Computed values

Compound; Space group; Method; Resistivity × MFP, worst axis [×10⁻¹⁶ Ω m²]
YAuIn3; I4mm, no. 107; DFT (r2SCAN); 65.8
LaSc2Pd3; P4/mmm, no. 123; DFT (r2SCAN); 16.5
Ba4Cu3Au; Pmm2; DFT (r2SCAN); 32.9
La2NiPd3Sn4; P-4m2, no. 115; DFT (r2SCAN); 24.2
Zn2Ga2Sn; I4/mmm, no. 139; DFT (r2SCAN); 12.6
TaMo2Cr; P4mm, no. 99; DFT (r2SCAN); 12.6
Hg3Tl4S2; C2/m, no. 12; r²SCAN+rVV10; 119
Zr2CN; P4/mmm, no. 123; DFT (r2SCAN); 11.9
Ca6Pd3Ag; P21/m; DFT (r2SCAN); 36.9
Ag3Sn; I4/mmm, no. 139; DFT (r2SCAN); 12.8
Y8SbAs3Te4; R-3m, no. 166; r²SCAN+rVV10; 37.9
TiPd3Al2; P4/mmm, no. 123; DFT (r2SCAN); 22.9